Computed values

clean m-HfO$_{2}$($\bar{1}$11), ligand transfer O* + BF3 → O-BF2* + F*, which hands F to a top Hf atom (originally bonded to 6 O), 1.31 nm² cell by r2SCAN+rVV10 (remark: the saddle covers only a later part of the step) => F-Hf separation at the saddle point (bond formed in the reaction) 1.98 Å, B-O separation at the saddle point (bond formed in the reaction) 1.34 Å, B-F separation at the saddle point (bond broken in the reaction) 2.21 Å, lower bound on the imaginary frequency of the transition state 113 1/cm